| Crystal | Symmetry | System | Method | Electron affinity [eV] |
|---|---|---|---|---|
| Fr2TlAlF6 (110) surface | Fm-3m | t_film = 12.9 Å | r2SCAN | 1.71 |